Simulation summary

Within r2SCAN+U, hexagonal delafossite YCuO2 (temperature: 300) is found to have a lattice thermal conductivity along c at 300 K by the Boltzmann equation in r2SCAN+U of 29.64 W/(m K).

TlSbSe2 in C2/c (carriers: both) was studied in HSE06 with spin-orbit coupling where it matters, averaged at 300 K, over all directions, where its mean hole mass in HSE06 equals 0.42 mₑ.

Within r²SCAN, Ba4 La3 O15 Sr1 Ta1 Zn3 in #186 is found to have a formation energy of -2.95 eV per atom.

Within r²SCAN, ordered Hf0.5Ti0.5Nb2 in #123 is found to have a volume of 18.6 Å³ per atom.